DFT results

Q: What does transition-state theory on r2SCAN+rVV10 (no better than guessing on published processes) give for the initial uptake of (2,4-dimethylpentadienyl)(ethylcyclopentadienyl)ruthenium with no inhibitor on pristine Ru(0001) vs. AlN(0001) (top Al layer capped with 75% NH2 and 25% NH3) (precursor supplied at 10 Pa) (remark: this method missed its lab check on sticking probabilities; first steps on ideal surfaces, not a film's selectivity; this approach missed its lab check on selectivity; uptake on AlN may be too high; uptake on Ru(0001) may be too high)?
A: The log10 of the uptake selectivity for Ru(0001) over AlN (ratio of rates) at 150 °C is 29.4, the log10 of the uptake selectivity for Ru(0001) over AlN (ratio of rates) at 250 °C is 24.7 and the log10 of the uptake selectivity for Ru(0001) over AlN (ratio of rates) at 350 °C is 21.6.